Sr_{Ga} in GaN (charge +1, spin 1, about Cs symmetry, nucleus: Ga with 4 N at 1.91 to 1.96 Å, 1.96 Å from the atom with the most spin, mean of 2 alike) was studied in HSE, where its quadrupole coupling eQVzz/h of ⁶⁹Ga equals 22.1 MHz, its field-gradient asymmetry η equals 0.62, its net spin on the atom (in its Voronoi cell) equals -0.008 electrons, its net s spin on the atom (in its PAW sphere) equals -0.005 electrons, its net p spin on the atom (in its PAW sphere) equals -0.012 electrons and its net d spin on the atom (in its PAW sphere) equals 0.007 electrons.